Computed values

We ran HSE06 (partly with r²SCAN force constants) + T-matrix on a carbon substitutional (CGe) in diamond-cubic germanium (uncharged) (remark: not checked against measurements) and found that its minimum resonant phonon-scattering frequency, sharp or broad, from the phase shifts δ(ω) is 3.9 THz. When interstitial Fe in 3C-SiC [F-43m] (neutral, 2 unpaired electrons) is calculated with PBEsol (partly with r²SCAN force constants) + T-matrix (remark: not checked against measurements; leaves out scattering by the defect's spin or reorientation; from a small supercell, whose images affect the defect strongly; the force constants are rough), the minimum resonant phonon-scattering frequency, sharp or broad, from the phase shifts δ(ω) is 5.3 THz.